{"compound": "amorphous InGaZnO4 (cooled at 3 K/ps)", "system": "In atom (bonded to 6 O; 3.93 Å from the defect) at an O vacancy holding one H (charge +1; as H on metal; the missing O was bonded to 1 Ga and 2 Zn; nearest metals Ga at 1.5 Å, Zn at 2.0 Å, Zn at 2.6 Å, Ga at 2.9 Å and Ga at 2.9 Å)", "method": "HSE06 on r2SCAN geometries", "remark": "such values missed their lab check, which had only other elements; a learned potential made the glass; includes a lasting rearrangement of the glass", "quadrupole coupling C_Q of ¹¹⁵In [MHz]": 203}